Calculated properties

hydroxylated α-cristobalite SiO2(101) (single silanols, 4.9 OH/nm²), N atom (in a molecule with no bond to the surface; bonded to 2 C; accepting an H bond from O) of intact adsorbed pyridine, coverage 0.61 per nm²; HSE06 ΔSCF on r2SCAN+rVV10 geometries (remark: not checked against measurements); core-level N 1s binding-energy shift (relative to N bonded to 2 C in gaseous pyridine) 0.47 eV
β-Si3N4 [P63/m], P on Si's site next to a vacancy of N, charge +2, on the N site with 3 Si at 1.73 to 1.74 Å, atom: N with 1 P at 1.72 Å and 2 Si at 1.77 to 1.80 Å, 1.7 Å from the defect; PBEsol ΔSCF on r2SCAN geometries (remark: such values missed their lab check); N 1s XPS chemical shift vs. the equivalent site in the defect-free crystal 1.38 eV; N 1s binding energy minus its site-averaged value in the defect-free lattice 1.48 eV